Simulation summary

| compound | space group | case | theory | remark | result |
|---|---|---|---|---|---|
| In$_6$MgSn$_2$ (0001) | P-3m1, trigonal | t$_{film}$ = 9.9 Å | HSE06 | doubtful | DOS near E$_F$ (about ±0.2 eV) 0.543 states/eV per atom |
| InNi$_5$ | Cmmm, orthorhombic | - | PBEsol | - | DOS near E$_F$ (about ±0.2 eV) 1.355 states/eV per atom; spin polarization near the Fermi level -50.18 %; shear modulus (VRH average) 74.83 GPa; VRH-averaged elastic modulus E 198.7 GPa; max. atomic spin moment m$_s$ 0.320 Bohr magnetons; VRH Poisson's ratio 0.328 |
| Hf$_5$N$_2$Zr$_2$ | C2/m, monoclinic | - | r2SCAN-L | - | DOS near E$_F$ (about ±0.2 eV) 0.886 states/eV per atom |
| Ni$_2$S$_3$Se | P-3m1, trigonal | atomically thin sheet, 2-layer | optB88-vdW | - | DOS near E$_F$ (about ±0.2 eV) 0.424 states/eV per atom |
| Al$_5$BaNiPt (100) | Imm2, orthorhombic | t$_{film}$ = 10.3 Å | r2SCAN | - | DOS near E$_F$ (about ±0.2 eV) 0.523 states/eV per atom |
| Zr2AuAg | P4/mmm | (110) surface, 6.5 Å film | PBEsol | - | DOS near E$_F$ (about ±0.2 eV) 1.065 states/eV per atom |
| Ca2Pt2Cd | - | (010) film, about 9 Å thick, with Au for the outermost Pt | HSE06 | doubtful | DOS near E$_F$ (about ±0.2 eV) 0.314 states/eV per atom |
| Al$_3$CuNb$_2$ (10-10) | P6$_3$/mmc, hexagonal | t$_{film}$ = 13.3 Å | r2SCAN+rVV10 | - | DOS near E$_F$ (about ±0.2 eV) 0.434 states/eV per atom |
| cadmium oxide (001) | Fm-3m, cubic | t$_{film}$ = 11.8 Å | LDA | - | DOS near E$_F$ (about ±0.2 eV) 0.201 states/eV per atom |
| Au$_3$In$_4$Sb$_2$ (100) | Immm, orthorhombic | t$_{film}$ = 9.3 Å | HISS | - | DOS near E$_F$ (about ±0.2 eV) 0.268 states/eV per atom |
| InTi$_5$ (010) | Amm2, orthorhombic | t$_{film}$ = 5.9 Å | LDA | doubtful: the cells may differ in a second way, such as a distortion that only some of them made, so their differences needn't come from the stated change | DOS near E$_F$ (about ±0.2 eV) 1.625 states/eV per atom |
| η-AuSn$_4$ (010) | Ccce, orthorhombic | t$_{film}$ = 17.6 Å | HSE06 | doubtful | DOS near E$_F$ (about ±0.2 eV) 0.454 states/eV per atom |